DFT results

Task: estimate the LAK on r2SCAN geometries result for a Ga atom (neighbours O at 1.89, 1.91, 1.92, 1.97 and 2.07 Å; nearest metal Ga at 2.86 Å; 4.48 Å from the defect) at an O vacancy (charge +1; the missing O was bonded to 3 Ga; nearest metals Ga at 1.8 Å, Ga at 2.1 Å, Ga at 3.0 Å, Ga at 3.2 Å and Ga at 3.3 Å) in amorphous Ga2O3 (remark: not checked against measurements; a learned potential made the glass; the isotropic part lacks core polarization; this form is never the stable one in HSE06).
Answer: Ga-69 isotropic HFCC 22.2 MHz, smallest-magnitude principal component of the ⁶⁹Ga HFC tensor 21.2 MHz, ⁶⁹Ga hyperfine coupling Ayy (intermediate-magnitude principal value) 21.3 MHz and largest-magnitude ⁶⁹Ga A-tensor principal component 24.2 MHz

Q: What does r2SCAN give for a Ga atom (neighbours O at 1.79, 1.85, 1.88 and 1.90 Å; nearest metal Zn at 3.05 Å; 7.38 Å from the defect) at an O vacancy holding one H (charge 0; as H on metal; the missing O was bonded to 2 Ga and 2 Zn; nearest metals Zn at 1.7 Å, Ga at 2.1 Å, Zn at 2.4 Å, Ga at 2.5 Å and Ga at 3.5 Å) in amorphous Ga-Zn oxide (Ga:Zn = 2:1) (remark: not checked against measurements; a learned potential made the glass; this method's Ga and In couplings were 30 to 70% too small in two measured radicals; the isotropic part lacks core polarization; this form is never the stable one in HSE06)?
A: The Ga-69 isotropic HFCC is 106 MHz, the smallest-magnitude principal component of the ⁶⁹Ga HFC tensor is 102 MHz, the ⁶⁹Ga hyperfine coupling Ayy (intermediate-magnitude principal value) is 103 MHz and the largest-magnitude ⁶⁹Ga A-tensor principal component is 113 MHz.

Q: What does r2SCAN give for a Ga atom (neighbours O at 1.84, 1.85 and 1.89 Å; nearest metal Zn at 3.09 Å; 1.8 Å from the defect) with the most spin in its sphere at an O vacancy (charge +1; the missing O was bonded to 2 In, 1 Ga and 1 Zn; nearest metals Ga at 1.8 Å, Zn at 1.9 Å, In at 2.7 Å, In at 2.7 Å and Zn at 3.3 Å) in amorphous In-Ga-Zn oxide (In:Ga:Zn = 2:1:2) (remark: not checked against measurements; a learned potential made the glass; this method's Ga and In couplings were 30 to 70% too small in two measured radicals; the isotropic part lacks core polarization; this form is never the stable one in HSE06)?
A: The Ga-69 isotropic HFCC is 932 MHz, the smallest-magnitude principal component of the ⁶⁹Ga HFC tensor is 884 MHz, the ⁶⁹Ga hyperfine coupling Ayy (intermediate-magnitude principal value) is 885 MHz and the largest-magnitude ⁶⁹Ga A-tensor principal component is 1026 MHz.

Q: What does LAK on r2SCAN geometries give for a Ga atom (neighbours O at 1.86, 1.89, 1.89, 1.98 and 2.18 Å; nearest metal Zn at 2.91 Å; 4.01 Å from the defect) at interstitial H (charge 0; as H on metal; nearest metals Zn at 1.7 Å, Ga at 2.4 Å, In at 2.7 Å, Zn at 2.8 Å and Ga at 2.9 Å) in amorphous-phase InGaZnO4 (remark: a learned potential made the glass; the structure isn't a minimum in HSE06; the isotropic part lacks core polarization; this form is never the stable one in HSE06)?
A: The Ga-69 isotropic HFCC is -30.5 MHz, the smallest-magnitude principal component of the ⁶⁹Ga HFC tensor is -27.9 MHz, the ⁶⁹Ga hyperfine coupling Ayy (intermediate-magnitude principal value) is -31.7 MHz and the largest-magnitude ⁶⁹Ga A-tensor principal component is -32.1 MHz.

Task: estimate the LAK on r2SCAN geometries result for a Ga atom (neighbours O at 1.85, 1.86, 1.86 and 1.87 Å; nearest metal Ga at 3.11 Å; 1.67 Å from the defect) at an O vacancy (charge +1; the missing O was bonded to 2 Ga and 1 Zn; nearest metals Ga at 1.7 Å, Ga at 2.5 Å, Zn at 2.8 Å, Ga at 3.4 Å and Ga at 3.6 Å) in Ga-Zn-O in the amorphous phase (Ga:Zn at. ratio 5:1) (remark: not checked against measurements; a learned potential made the glass; it may ionize in a larger cell; the isotropic part lacks core polarization; this form is never the stable one in HSE06).
Answer: Ga-69 isotropic HFCC 235 MHz, smallest-magnitude principal component of the ⁶⁹Ga HFC tensor 229 MHz, ⁶⁹Ga hyperfine coupling Ayy (intermediate-magnitude principal value) 230 MHz and largest-magnitude ⁶⁹Ga A-tensor principal component 246 MHz

Q: What does r2SCAN give for a Ga atom (neighbours O at 1.83, 1.86, 1.86 and 1.89 Å; nearest metal Ga at 2.82 Å; 2.0 Å from the defect) at an O vacancy (charge +1; the missing O was bonded to 1 In and 2 Ga; nearest metals Ga at 1.8 Å, Ga at 2.0 Å, In at 3.1 Å, Ga at 3.2 Å and Zn at 3.3 Å) in amorphous In-Ga-Zn oxide (In:Ga:Zn = 1:4:1) (remark: not checked against measurements; a learned potential made the glass; this method's Ga and In couplings were 30 to 70% too small in two measured radicals; the isotropic part lacks core polarization; this form is never the stable one in HSE06)?
A: The Ga-69 isotropic HFCC is 103 MHz, the smallest-magnitude principal component of the ⁶⁹Ga HFC tensor is 91.0 MHz, the ⁶⁹Ga hyperfine coupling Ayy (intermediate-magnitude principal value) is 94.0 MHz and the largest-magnitude ⁶⁹Ga A-tensor principal component is 125 MHz.

Q: What does r2SCAN give for a Ga atom (neighbours O at 1.82, 1.85 and 1.94 Å; H at 1.64 Å; nearest metal Ga at 2.92 Å; 1.64 Å from the defect) at an O vacancy holding one H (charge 0; as H on metal; the missing O was bonded to 2 Ga and 1 Zn; nearest metals Ga at 1.8 Å, Zn at 2.0 Å, Ga at 2.9 Å, Zn at 3.0 Å and Zn at 3.1 Å) in Ga-Zn-O in the amorphous phase (Ga:Zn at. ratio 1:1) (remark: not checked against measurements; a learned potential made the glass; this method's Ga and In couplings were 30 to 70% too small in two measured radicals; the isotropic part lacks core polarization; this form is never the stable one in HSE06)?
A: The Ga-69 isotropic HFCC is 114 MHz, the smallest-magnitude principal component of the ⁶⁹Ga HFC tensor is 108 MHz, the ⁶⁹Ga hyperfine coupling Ayy (intermediate-magnitude principal value) is 108 MHz and the largest-magnitude ⁶⁹Ga A-tensor principal component is 128 MHz.

Q: What does HSE06 on r2SCAN geometries give for a Ga atom (neighbours O at 1.82, 1.86 and 1.86 Å; nearest metal Zn at 2.88 Å; 1.59 Å from the defect) with the most spin in its sphere at an O vacancy (charge +1; the missing O was bonded to 1 Ga and 3 Zn; nearest metals Ga at 1.6 Å, Zn at 2.0 Å, Zn at 2.1 Å, Zn at 2.3 Å and Zn at 3.3 Å) in amorphous InGaZnO_x (In/Ga/Zn molar ratio 1/1/2) (remark: not checked against measurements; a learned potential made the glass; this method's Ga and In couplings were 30 to 70% too small in two measured radicals; the isotropic part lacks core polarization; this form is never the stable one in HSE06)?
A: The Ga-69 isotropic HFCC is 1223 MHz, the smallest-magnitude principal component of the ⁶⁹Ga HFC tensor is 1157 MHz, the ⁶⁹Ga hyperfine coupling Ayy (intermediate-magnitude principal value) is 1160 MHz and the largest-magnitude ⁶⁹Ga A-tensor principal component is 1353 MHz.

Q: What does r2SCAN give for a Ga atom (neighbours O at 1.81, 1.82, 1.84 and 1.89 Å; nearest metal Zn at 2.79 Å; 4.6 Å from the defect) at an O vacancy (charge +1; the missing O was bonded to 1 In, 1 Ga and 1 Zn; nearest metals Ga at 1.7 Å, In at 2.1 Å, Zn at 2.4 Å, In at 3.5 Å and In at 3.5 Å) in amorphous InGaZnO_x (In/Ga/Zn molar ratio 1/1/4) (remark: not checked against measurements; a learned potential made the glass; it may ionize in a larger cell; this method's Ga and In couplings were 30 to 70% too small in two measured radicals; the isotropic part lacks core polarization; this form is never the stable one in HSE06)?
A: The Ga-69 isotropic HFCC is 90.0 MHz, the smallest-magnitude principal component of the ⁶⁹Ga HFC tensor is 85.0 MHz, the ⁶⁹Ga hyperfine coupling Ayy (intermediate-magnitude principal value) is 85.0 MHz and the largest-magnitude ⁶⁹Ga A-tensor principal component is 100 MHz.

Task: estimate the LAK on r2SCAN geometries result for a Ga atom (neighbours O at 1.79, 1.84 and 1.85 Å; nearest metal Zn at 2.94 Å; 1.78 Å from the defect) with the most spin in its sphere at an O vacancy (charge +1; the missing O was bonded to 1 Ga and 2 Zn; nearest metals Ga at 1.8 Å, Zn at 1.9 Å, Zn at 2.0 Å, Zn at 3.2 Å and Ga at 3.2 Å) in Ga-Zn-O in the amorphous phase (Ga:Zn at. ratio 1:5) (remark: not checked against measurements; a learned potential made the glass; the isotropic part lacks core polarization; this form is never the stable one in HSE06).
Answer: Ga-69 isotropic HFCC 513 MHz, smallest-magnitude principal component of the ⁶⁹Ga HFC tensor 467 MHz, ⁶⁹Ga hyperfine coupling Ayy (intermediate-magnitude principal value) 468 MHz and largest-magnitude ⁶⁹Ga A-tensor principal component 603 MHz

Task: estimate the LAK on r2SCAN geometries result for a Ga atom (neighbours O at 1.80, 1.89 and 1.90 Å; nearest metal Zn at 2.66 Å; 1.83 Å from the defect) with the most spin in its sphere at an O vacancy holding one H (charge 0; as H on metal; the missing O was bonded to 1 Ga and 3 Zn; nearest metals Zn at 1.7 Å, Ga at 1.8 Å, Zn at 2.0 Å, In at 3.2 Å and Ga at 3.5 Å) in amorphous In-Ga-Zn oxide (In:Ga:Zn = 3:2:1) (remark: not checked against measurements; a learned potential made the glass; the isotropic part lacks core polarization; this form is never the stable one in HSE06).
Answer: Ga-69 isotropic HFCC 1687 MHz, smallest-magnitude principal component of the ⁶⁹Ga HFC tensor 1607 MHz, ⁶⁹Ga hyperfine coupling Ayy (intermediate-magnitude principal value) 1611 MHz and largest-magnitude ⁶⁹Ga A-tensor principal component 1843 MHz

Task: estimate the LAK on r2SCAN geometries result for a Ga atom (neighbours O at 1.81, 1.82 and 1.87 Å; nearest metal Ga at 2.74 Å; 1.84 Å from the defect) at an O vacancy (charge +1; the missing O was bonded to 3 Ga; nearest metals Ga at 1.8 Å, Ga at 2.2 Å, Ga at 2.4 Å, Ga at 3.4 Å and Ga at 3.5 Å) in In-Ga-O in the amorphous phase (In:Ga at. ratio 1:5) (remark: not checked against measurements; a learned potential made the glass; the isotropic part lacks core polarization; this form is never the stable one in HSE06).
Answer: Ga-69 isotropic HFCC 661 MHz, smallest-magnitude principal component of the ⁶⁹Ga HFC tensor 604 MHz, ⁶⁹Ga hyperfine coupling Ayy (intermediate-magnitude principal value) 607 MHz and largest-magnitude ⁶⁹Ga A-tensor principal component 773 MHz

Q: What does r2SCAN give for a Ga atom (neighbours O at 1.88, 1.91 and 1.96 Å; nearest metal Zn at 2.94 Å; 1.93 Å from the defect) with the most spin in its sphere at an O vacancy (charge +1; the missing O was bonded to 1 In, 1 Ga and 1 Zn; nearest metals Ga at 1.9 Å, Zn at 2.0 Å, In at 2.9 Å, Ga at 3.1 Å and Ga at 3.2 Å) in amorphous InGaZnO_x (In/Ga/Zn molar ratio 1/2/1) (remark: not checked against measurements; a learned potential made the glass; this method's Ga and In couplings were 30 to 70% too small in two measured radicals; the isotropic part lacks core polarization; this form is never the stable one in HSE06)?
A: The Ga-69 isotropic HFCC is 2287 MHz, the smallest-magnitude principal component of the ⁶⁹Ga HFC tensor is 2217 MHz, the ⁶⁹Ga hyperfine coupling Ayy (intermediate-magnitude principal value) is 2220 MHz and the largest-magnitude ⁶⁹Ga A-tensor principal component is 2423 MHz.

Q: What does HSE06 on r2SCAN geometries give for a Ga atom (neighbours O at 1.84, 1.85, 1.86 and 1.92 Å; nearest metal Zn at 2.82 Å; 4.86 Å from the defect) at an O vacancy holding one H (charge 0; as H on metal; the missing O was bonded to 1 Ga and 3 Zn; nearest metals Zn at 1.4 Å, Ga at 1.8 Å, Ga at 3.2 Å, Zn at 3.4 Å and Ga at 3.6 Å) in amorphous In-Ga-Zn oxide (In:Ga:Zn = 1:3:2) (remark: not checked against measurements; a learned potential made the glass; this method's Ga and In couplings were 30 to 70% too small in two measured radicals; the isotropic part lacks core polarization; this form is never the stable one in HSE06)?
A: The Ga-69 isotropic HFCC is 68.4 MHz, the smallest-magnitude principal component of the ⁶⁹Ga HFC tensor is 65.6 MHz, the ⁶⁹Ga hyperfine coupling Ayy (intermediate-magnitude principal value) is 65.7 MHz and the largest-magnitude ⁶⁹Ga A-tensor principal component is 73.7 MHz.

Q: What does LAK on r2SCAN geometries give for a Ga atom (neighbours O at 1.85, 1.87, 1.99 and 2.30 Å; nearest metal Ga at 2.61 Å; 4.3 Å from the defect) at an O vacancy holding one H (charge 0; as H on metal; the missing O was bonded to 1 Ga and 3 Zn; nearest metals Zn at 1.5 Å, Ga at 2.1 Å, Zn at 2.6 Å, Zn at 3.1 Å and Ga at 3.2 Å) in amorphous InGaZnO_x (In/Ga/Zn molar ratio 1/3/6) (remark: not checked against measurements; a learned potential made the glass; the isotropic part lacks core polarization; this form is never the stable one in HSE06)?
A: The Ga-69 isotropic HFCC is 1246 MHz, the smallest-magnitude principal component of the ⁶⁹Ga HFC tensor is 1190 MHz, the ⁶⁹Ga hyperfine coupling Ayy (intermediate-magnitude principal value) is 1193 MHz and the largest-magnitude ⁶⁹Ga A-tensor principal component is 1356 MHz.

Q: What does LAK on r2SCAN geometries give for a Ga atom (neighbours O at 1.81, 1.85, 1.86 and 1.87 Å; nearest metal Zn at 2.75 Å; 4.11 Å from the defect) at an O vacancy (charge +1; the missing O was bonded to 1 Ga and 3 Zn; nearest metals Ga at 1.6 Å, Zn at 2.0 Å, Zn at 2.2 Å, Zn at 2.3 Å and Zn at 3.2 Å) in amorphous Ga-Zn oxide (Ga:Zn = 1:2) (remark: not checked against measurements; a learned potential made the glass; the isotropic part lacks core polarization; this form is never the stable one in HSE06)?
A: The Ga-69 isotropic HFCC is 44.7 MHz, the smallest-magnitude principal component of the ⁶⁹Ga HFC tensor is 42.4 MHz, the ⁶⁹Ga hyperfine coupling Ayy (intermediate-magnitude principal value) is 42.5 MHz and the largest-magnitude ⁶⁹Ga A-tensor principal component is 49.1 MHz.